HSE06 hybrid DFT gives Hf2WTiO8 (space group Immm) (remark: doubtful: it includes the strain energy of another functional's geometry) an energy of formation of -2.99 eV per atom.
DFT-LDA predicts that substitutional S on the P site (S_P) in Fe2YGeP (space group I4mm, #107) (1 in 5) has a density of states within about 0.4 eV of the Fermi level of 0.642 states/eV per atom.
MVS gives the neutral B vacancy (V_B) in Cr3B2 (space group P4/mbm, #127) (30-atom cell) a density of states within about 0.4 eV of the Fermi level of 0.804 states/eV per atom.
HSE06 hybrid DFT predicts that PdRb2H4 (space group P42/mnm, #136) has a mean electron mass of 0.93 electron masses.
r2SCAN meta-GGA gives BiYO4 (space group P2/c, #13) a theoretical widest gap near the Fermi level of 3.124 eV and a theoretical gap between filled and empty levels of 1.177 eV.
HSE06 hybrid DFT predicts that the (010) face of IrSbS (space group Pca21, #29) (12.0 Å film) has an electron affinity of 4.41 eV.
HSE06 hybrid DFT gives the neutral Ca vacancy (V_Ca) in Bi4ZnMgCa2 (space group I-4m2, #119) (32-atom cell) (remark: doubtful) a density of states within about 0.4 eV of the Fermi level of 0.220 states/eV per atom.
DFT (PBEsol) predicts that Mo3NbTi4C4 (space group R3m, #160) has a density of states within about 0.4 eV of the Fermi level of 0.806 states/eV per atom.
HSE06 hybrid DFT predicts that Ni5Pd2Fe2 (space group C2/m, #12) has a theoretical band gap of 0.00 eV.
r2SCAN+rVV10 gives the (110) face of CrNb (space group Pm-3m, #221) (6.5 Å film) a surface energy of 2.57 J/m².
r2SCAN meta-GGA predicts that the (110) face of InFeZr2 (space group P4/mmm, #123) (6.7 Å film) (remark: doubtful) has a largest spin moment on one atom of 2.308 μB.
DFT (PBEsol) predicts that the (110) face of CuZr2Hf (space group P4/mmm, #123) (6.7 Å film) has a surface energy of 1.87 J/m².